DFT results

Calculations on the Au-Ga-Bi compound Au$_4$Ga$_3$Bi$_3$ (space group P3m1) with PET-OMAD-S (machine-learned potential) yield a heat of formation of -0.10 eV/atom.